First-principles data

Within DFT (r2SCAN), an O atom (bonded to 1 In, 1 Ga and 1 Zn; to 1 Ga and 2 Zn without the defect; 3.01 Å from the defect) at interstitial H (charge -1; as H on metal; nearest metals Zn at 1.6 Å, Zn at 1.7 Å, Ga at 3.7 Å, In at 3.8 Å and Zn at 3.9 Å) in InGaZnO4 in a low-density amorphous state at 4.75 g/cm³ (remark: not checked against measurements; a learned potential made the glass; usually not the lowest form at this charge; includes a lasting rearrangement of the glass; without the cell's charged background, about 0.2 eV higher per unit of positive charge; with the core hole its sign may differ) is found to have an initial-state O 1s binding-energy shift (relative to its element's mean in the defect-free film) of -0.64 eV and an initial-state O 1s binding-energy shift (relative to the same atom without the defect) of 0.02 eV.
An O atom (bonded to 3 In and 1 Ga; 3.88 Å from the defect) at interstitial H (charge -1; as a hydroxyl; nearest metals Ga at 2.5 Å, In at 2.6 Å, In at 2.7 Å, Ga at 2.8 Å and In at 3.1 Å) in amorphous 4:1:1 indium-gallium-zinc oxide was studied in DFT (r2SCAN) (remark: not checked against measurements; a learned potential made the glass; metals trap two of the electrons, and in HSE06 such forms are almost never as stable as charge +1; includes a lasting rearrangement of the glass; without the cell's charged background, about 0.2 eV higher per unit of positive charge; with the core hole its sign may differ), where its initial-state O 1s binding-energy shift (relative to its element's mean in the defect-free film) equals 0.30 eV and its initial-state O 1s binding-energy shift (relative to the same atom without the defect) equals 0.33 eV.
Within DFT (r2SCAN), an O atom (bonded to 3 Ga and 1 Zn; to 2 Ga and 1 Zn without the defect; 3.66 Å from the defect) at an O vacancy holding two H (charge +2; as one H on metal and a hydroxyl; the missing O was bonded to 2 Ga and 2 Zn; nearest metals Ga at 1.8 Å, Zn at 2.6 Å, Zn at 2.9 Å, Ga at 3.0 Å and Zn at 3.1 Å) in a-Ga-Zn-O (cation ratio Ga:Zn = 1:1) (remark: not checked against measurements; a learned potential made the glass; without the cell's charged background, about 0.2 eV higher per unit of positive charge; with the core hole its sign may differ) is found to have an initial-state O 1s binding-energy shift (relative to its element's mean in the defect-free film) of 0.60 eV and an initial-state O 1s binding-energy shift (relative to the same atom without the defect) of 0.52 eV.
An O atom (bonded to 2 Ga and 1 Zn; 2.77 Å from the defect) at an O vacancy (charge +2; the missing O was bonded to 2 Ga and 1 Zn; nearest metals Ga at 1.8 Å, Zn at 2.0 Å, Ga at 2.7 Å, Zn at 3.0 Å and Zn at 3.5 Å) in amorphous In-Ga-Zn oxide (In:Ga:Zn = 1:3:6) was studied in DFT (r2SCAN) (remark: not checked against measurements; a learned potential made the glass; includes a lasting rearrangement of the glass; without the cell's charged background, about 0.2 eV higher per unit of positive charge; with the core hole its sign may differ), where its initial-state O 1s binding-energy shift (relative to its element's mean in the defect-free film) equals 0.42 eV and its initial-state O 1s binding-energy shift (relative to the same atom without the defect) equals -0.03 eV.
Within DFT (r2SCAN), an O atom (bonded to 3 In and 1 Zn; 3.06 Å from the defect) at an O vacancy (charge +2; the missing O was bonded to 2 In and 2 Zn; nearest metals Zn at 2.4 Å, In at 2.4 Å, In at 2.4 Å, Zn at 2.9 Å and Zn at 3.4 Å) in amorphous 1:1:4 indium-gallium-zinc oxide (remark: not checked against measurements; a learned potential made the glass; without the cell's charged background, about 0.2 eV higher per unit of positive charge; with the core hole its sign may differ) is found to have an initial-state O 1s binding-energy shift (relative to its element's mean in the defect-free film) of 0.17 eV and an initial-state O 1s binding-energy shift (relative to the same atom without the defect) of 0.45 eV.
Within DFT (r2SCAN), an O atom (bonded to 2 In and 1 Ga; 3.02 Å from the defect) at an O vacancy (charge +2; the missing O was bonded to 1 In and 2 Ga; nearest metals Ga at 1.7 Å, Ga at 1.8 Å, In at 2.1 Å, Ga at 3.0 Å and Ga at 3.2 Å) in a-In-Ga-O (cation ratio In:Ga = 1:1) (remark: not checked against measurements; a learned potential made the glass; without the cell's charged background, about 0.2 eV higher per unit of positive charge; with the core hole its sign may differ) is found to have an initial-state O 1s binding-energy shift (relative to its element's mean in the defect-free film) of -0.09 eV and an initial-state O 1s binding-energy shift (relative to the same atom without the defect) of -0.18 eV.
Within DFT (r2SCAN), an O atom (bonded to 2 Ga and 1 Zn; to 1 In, 2 Ga and 1 Zn without the defect; 2.75 Å from the defect) at an O vacancy holding one H (charge +1; as H on metal; the missing O was bonded to 2 Ga and 1 Zn; nearest metals Ga at 1.9 Å, Zn at 1.9 Å, Ga at 2.4 Å, Ga at 2.4 Å and Ga at 3.4 Å) in amorphous 2:1:1 indium-gallium-zinc oxide (remark: not checked against measurements; a learned potential made the glass; without the cell's charged background, about 0.2 eV higher per unit of positive charge; with the core hole its sign may differ) is found to have an initial-state O 1s binding-energy shift (relative to its element's mean in the defect-free film) of 0.90 eV and an initial-state O 1s binding-energy shift (relative to the same atom without the defect) of 0.30 eV.
Within DFT (r2SCAN), an O atom (bonded to 1 In and 3 Zn; 2.68 Å from the defect) at interstitial H (charge -1; as H on metal; nearest metals Zn at 1.6 Å, Zn at 1.7 Å, Zn at 2.6 Å, Zn at 2.6 Å and Zn at 2.8 Å) in a-In-Zn-O (cation ratio In:Zn = 1:3) (remark: not checked against measurements; a learned potential made the glass; usually not the lowest form at this charge; includes a lasting rearrangement of the glass; without the cell's charged background, about 0.2 eV higher per unit of positive charge; with the core hole its sign may differ) is found to have an initial-state O 1s binding-energy shift (relative to its element's mean in the defect-free film) of -0.01 eV and an initial-state O 1s binding-energy shift (relative to the same atom without the defect) of -0.12 eV.
An O atom (bonded to 4 Zn; 3.24 Å from the defect) at interstitial H (charge -1; as H on metal; nearest metals Zn at 1.6 Å, Zn at 1.7 Å, Zn at 3.2 Å, Zn at 3.2 Å and Zn at 3.2 Å) in amorphous Ga-Zn oxide (Ga:Zn = 1:5) was studied in DFT (r2SCAN) (remark: not checked against measurements; a learned potential made the glass; usually not the lowest form at this charge; without the cell's charged background, about 0.2 eV higher per unit of positive charge; with the core hole its sign may differ), where its initial-state O 1s binding-energy shift (relative to its element's mean in the defect-free film) equals 0.21 eV and its initial-state O 1s binding-energy shift (relative to the same atom without the defect) equals 0.12 eV.
An O atom (bonded to 4 Zn; 2.60 Å from the defect) at an O vacancy holding one H (charge -1; as H on metal; the missing O was bonded to 2 In and 2 Zn; nearest metals In at 1.3 Å, In at 1.7 Å, In at 2.8 Å, Zn at 3.8 Å and Ga at 3.8 Å) in amorphous 3:1:2 indium-gallium-zinc oxide was studied in DFT (r2SCAN) (remark: not checked against measurements; a learned potential made the glass; metals trap two of the electrons, and in HSE06 such forms are almost never as stable as charge +1; without the cell's charged background, about 0.2 eV higher per unit of positive charge; with the core hole its sign may differ), where its initial-state O 1s binding-energy shift (relative to its element's mean in the defect-free film) equals -0.18 eV and its initial-state O 1s binding-energy shift (relative to the same atom without the defect) equals -0.14 eV.
An O atom (bonded to 3 In; 2.71 Å from the defect) at interstitial H (charge -1; as a hydroxyl; nearest metals In at 2.7 Å, In at 2.7 Å, In at 2.8 Å, In at 3.0 Å and In at 3.1 Å) in In2O3 in the amorphous phase was studied in DFT (r2SCAN) (remark: not checked against measurements; a learned potential made the glass; it may ionize in a larger cell; metals trap two of the electrons, and in HSE06 such forms are almost never as stable as charge +1; without the cell's charged background, about 0.2 eV higher per unit of positive charge; with the core hole its sign may differ), where its initial-state O 1s binding-energy shift (relative to its element's mean in the defect-free film) equals -0.57 eV and its initial-state O 1s binding-energy shift (relative to the same atom without the defect) equals 0.03 eV.
An O atom (bonded to 3 In and 1 Ga; 3.21 Å from the defect) at interstitial H (charge +1; as a hydroxyl; nearest metals In at 2.5 Å, In at 2.6 Å, In at 2.8 Å, In at 2.9 Å and In at 2.9 Å) in amorphous 10:1:1 indium-gallium-zinc oxide was studied in DFT (r2SCAN) (remark: not checked against measurements; a learned potential made the glass; the structure isn't a minimum in HSE06; includes a lasting rearrangement of the glass; without the cell's charged background, about 0.2 eV higher per unit of positive charge; with the core hole its sign may differ), where its initial-state O 1s binding-energy shift (relative to its element's mean in the defect-free film) equals 0.26 eV and its initial-state O 1s binding-energy shift (relative to the same atom without the defect) equals -0.04 eV.
An O atom (bonded to 1 In and 3 Zn; 2.93 Å from the defect) (the lower in shift of 2 such) at an O vacancy holding one H (charge -1; as H on metal; the missing O was bonded to 1 In and 3 Zn; nearest metals In at 1.9 Å, Zn at 1.9 Å, Zn at 2.3 Å, Zn at 2.4 Å and Zn at 3.6 Å) in a-In-Zn-O (cation ratio In:Zn = 1:2) was studied in DFT (r2SCAN) (remark: not checked against measurements; a learned potential made the glass; it may ionize in a larger cell; metals trap two of the electrons, and in HSE06 such forms are almost never as stable as charge +1; without the cell's charged background, about 0.2 eV higher per unit of positive charge; with the core hole its sign may differ), where its initial-state O 1s binding-energy shift (relative to its element's mean in the defect-free film) equals 0.14 eV and its initial-state O 1s binding-energy shift (relative to the same atom without the defect) equals 0.12 eV.
Within DFT (r2SCAN), an O atom (bonded to 1 In, 2 Ga and 1 Zn; 2.31 Å from the defect) at interstitial H (charge -1; as H on metal; nearest metals Ga at 1.8 Å, In at 1.8 Å, Zn at 2.5 Å, In at 2.8 Å and Ga at 2.8 Å) in amorphous 4:2:3 indium-gallium-zinc oxide (remark: not checked against measurements; a learned potential made the glass; usually not the lowest form at this charge; without the cell's charged background, about 0.2 eV higher per unit of positive charge; with the core hole its sign may differ) is found to have an initial-state O 1s binding-energy shift (relative to its element's mean in the defect-free film) of 0.15 eV and an initial-state O 1s binding-energy shift (relative to the same atom without the defect) of -0.21 eV.
An O atom (bonded to 2 Ga and 1 Zn; 2.57 Å from the defect) at an O vacancy holding two H (charge +2; as one H on metal and a hydroxyl; the missing O was bonded to 3 Ga; nearest metals Ga at 1.8 Å, Ga at 1.9 Å, Ga at 2.2 Å, Ga at 3.4 Å and Ga at 3.7 Å) in a-Ga-Zn-O (cation ratio Ga:Zn = 5:1) was studied in DFT (r2SCAN) (remark: not checked against measurements; a learned potential made the glass; without the cell's charged background, about 0.2 eV higher per unit of positive charge; with the core hole its sign may differ), where its initial-state O 1s binding-energy shift (relative to its element's mean in the defect-free film) equals -0.69 eV and its initial-state O 1s binding-energy shift (relative to the same atom without the defect) equals 0.55 eV.
An O atom (bonded to 1 Ga and 2 Zn; 2.99 Å from the defect) at an O vacancy holding one H (charge +1; as H on metal; the missing O was bonded to 2 Ga and 1 Zn; nearest metals Ga at 1.9 Å, Zn at 1.9 Å, Ga at 2.4 Å, Ga at 3.7 Å and Zn at 3.9 Å) in amorphous In-Ga-Zn oxide (In:Ga:Zn = 1:3:2) was studied in DFT (r2SCAN) (remark: not checked against measurements; a learned potential made the glass; without the cell's charged background, about 0.2 eV higher per unit of positive charge; with the core hole its sign may differ), where its initial-state O 1s binding-energy shift (relative to its element's mean in the defect-free film) equals -0.50 eV and its initial-state O 1s binding-energy shift (relative to the same atom without the defect) equals 0.21 eV.
An O atom (bonded to 1 In, 1 Ga and 2 Zn; 3.94 Å from the defect) at interstitial H (charge +1; as a hydroxyl; nearest metals Zn at 2.3 Å, In at 2.6 Å, In at 2.7 Å, In at 2.8 Å and In at 2.9 Å) in amorphous 5:1:3 indium-gallium-zinc oxide was studied in DFT (r2SCAN) (remark: not checked against measurements; a learned potential made the glass; without the cell's charged background, about 0.2 eV higher per unit of positive charge; with the core hole its sign may differ), where its initial-state O 1s binding-energy shift (relative to its element's mean in the defect-free film) equals 0.01 eV and its initial-state O 1s binding-energy shift (relative to the same atom without the defect) equals 0.10 eV.
An O atom (bonded to 1 Ga and 3 Zn; 2.85 Å from the defect) at an O vacancy (charge 0; the missing O was bonded to 1 In, 1 Ga and 1 Zn; nearest metals Ga at 1.6 Å, Zn at 1.8 Å, In at 2.0 Å, Zn at 3.4 Å and Ga at 3.5 Å) in amorphous In-Ga-Zn oxide (In:Ga:Zn = 1:2:1) was studied in DFT (r2SCAN) (remark: not checked against measurements; a learned potential made the glass; with the core hole its sign may differ), where its initial-state O 1s binding-energy shift (relative to its element's mean in the defect-free film) equals 0.65 eV and its initial-state O 1s binding-energy shift (relative to the same atom without the defect) equals 0.18 eV.
Within DFT (r2SCAN), an O atom (bonded to 3 Ga; 2.59 Å from the defect) at an O vacancy (charge +2; the missing O was bonded to 3 Ga; nearest metals Ga at 2.3 Å, Ga at 2.4 Å, Ga at 2.7 Å, Ga at 3.0 Å and Ga at 3.3 Å) in Ga2O3 in the amorphous phase (remark: not checked against measurements; a learned potential made the glass; without the cell's charged background, about 0.2 eV higher per unit of positive charge; with the core hole its sign may differ) is found to have an initial-state O 1s binding-energy shift (relative to its element's mean in the defect-free film) of 0.85 eV and an initial-state O 1s binding-energy shift (relative to the same atom without the defect) of 0.51 eV.
Within DFT (r2SCAN), an O atom (bonded to 1 In, 1 Ga and 2 Zn; 3.67 Å from the defect) at an O vacancy holding one H (charge -1; as H on metal; the missing O was bonded to 2 In and 2 Zn; nearest metals Ga at 1.6 Å, In at 1.6 Å, Zn at 2.1 Å, Ga at 3.2 Å and Zn at 3.4 Å) in amorphous 3:1:1 indium-gallium-zinc oxide (remark: not checked against measurements; a learned potential made the glass; it may ionize in a larger cell; metals trap two of the electrons, and in HSE06 such forms are almost never as stable as charge +1; without the cell's charged background, about 0.2 eV higher per unit of positive charge; with the core hole its sign may differ) is found to have an initial-state O 1s binding-energy shift (relative to its element's mean in the defect-free film) of 0.36 eV and an initial-state O 1s binding-energy shift (relative to the same atom without the defect) of -0.04 eV.
An O atom (neighbours Ga at 1.85 Å (which has 4 O), Zn at 1.98 Å (5 O), In at 2.07 Å (4 O)) in amorphous In-Ga-Zn oxide (In:Ga:Zn = 2:3:1) (defect-free, quenched sample 2) was studied in DFT (r2SCAN) (remark: not checked against measurements; a learned potential made the glass), where its initial-state O 1s binding-energy shift (relative to its element's mean in the defect-free film) equals 0.58 eV.
An O atom (bonded to 2 Ga and 1 Zn; 3.77 Å from the defect) at an O vacancy (charge 0; the missing O was bonded to 2 In and 2 Zn; nearest metals Zn at 1.6 Å, Zn at 1.7 Å, In at 1.9 Å, In at 2.6 Å and Ga at 3.4 Å) in amorphous In-Ga-Zn oxide (In:Ga:Zn = 2:1:2) was studied in DFT (r2SCAN) (remark: not checked against measurements; a learned potential made the glass; with the core hole its sign may differ), where its initial-state O 1s binding-energy shift (relative to its element's mean in the defect-free film) equals -0.20 eV and its initial-state O 1s binding-energy shift (relative to the same atom without the defect) equals -0.11 eV.
Within DFT (r2SCAN), an O atom (bonded to 2 In and 2 Zn; 3.98 Å from the defect) at an O vacancy holding two H (charge +2; as one H on metal and a hydroxyl; the missing O was bonded to 2 In and 2 Zn; nearest metals In at 2.0 Å, Zn at 2.1 Å, In at 2.7 Å, Zn at 3.3 Å and Zn at 3.4 Å) in amorphous In-Zn oxide (In:Zn = 2:1) (remark: not checked against measurements; a learned potential made the glass; without the cell's charged background, about 0.2 eV higher per unit of positive charge; with the core hole its sign may differ) is found to have an initial-state O 1s binding-energy shift (relative to its element's mean in the defect-free film) of 0.34 eV and an initial-state O 1s binding-energy shift (relative to the same atom without the defect) of 0.10 eV.
An O atom (bonded to 1 In and 3 Zn; 2.97 Å from the defect) at interstitial H (charge +1; as a hydroxyl; nearest metals Zn at 2.3 Å, Zn at 2.4 Å, Zn at 2.4 Å, Zn at 2.5 Å and Zn at 2.9 Å) in a-In-Zn-O (cation ratio In:Zn = 1:5) was studied in DFT (r2SCAN) (remark: not checked against measurements; a learned potential made the glass; includes a lasting rearrangement of the glass; without the cell's charged background, about 0.2 eV higher per unit of positive charge; with the core hole its sign may differ), where its initial-state O 1s binding-energy shift (relative to its element's mean in the defect-free film) equals 0.53 eV and its initial-state O 1s binding-energy shift (relative to the same atom without the defect) equals -0.11 eV.
An O atom (bonded to 2 In and 1 Ga; 2.91 Å from the defect) at interstitial H (charge -1; as a hydroxyl; nearest metals In at 2.6 Å, In at 2.6 Å, In at 2.8 Å, Zn at 3.1 Å and In at 3.2 Å) in amorphous In-Ga-Zn oxide (In:Ga:Zn = 2:2:1) was studied in DFT (r2SCAN) (remark: not checked against measurements; a learned potential made the glass; metals trap two of the electrons, and in HSE06 such forms are almost never as stable as charge +1; includes a lasting rearrangement of the glass; without the cell's charged background, about 0.2 eV higher per unit of positive charge; with the core hole its sign may differ), where its initial-state O 1s binding-energy shift (relative to its element's mean in the defect-free film) equals -0.28 eV and its initial-state O 1s binding-energy shift (relative to the same atom without the defect) equals -0.07 eV.
An O atom (neighbours Zn at 1.98 Å (which has 4 O), Zn at 2.00 Å (4 O), In at 2.04 Å (4 O); 3.4 Å from the defect) at interstitial H (charge -1; as H on metal; nearest metals Zn at 1.6 Å, In at 2.0 Å, Zn at 3.0 Å, Ga at 3.1 Å and Zn at 3.2 Å) in amorphous 5:1:6 indium-gallium-zinc oxide was studied in DFT (r2SCAN) (remark: not checked against measurements; a learned potential made the glass; usually not the lowest form at this charge; without the cell's charged background, about 0.2 eV higher per unit of positive charge; with the core hole its sign may differ), where its initial-state O 1s binding-energy shift (relative to its element's mean in the defect-free film) equals -0.19 eV and its initial-state O 1s binding-energy shift (relative to the same atom without the defect) equals -0.66 eV.
An O atom (bonded to 2 In and 2 Ga; 2.22 Å from the defect) at an O vacancy (charge +2; the missing O was bonded to 2 In and 1 Ga; nearest metals Ga at 2.1 Å, In at 2.4 Å, In at 2.7 Å, Ga at 3.0 Å and Ga at 3.4 Å) in a-In-Ga-O (cation ratio In:Ga = 1:2) was studied in DFT (r2SCAN) (remark: not checked against measurements; a learned potential made the glass; without the cell's charged background, about 0.2 eV higher per unit of positive charge; with the core hole its sign may differ), where its initial-state O 1s binding-energy shift (relative to its element's mean in the defect-free film) equals 0.68 eV and its initial-state O 1s binding-energy shift (relative to the same atom without the defect) equals 0.81 eV.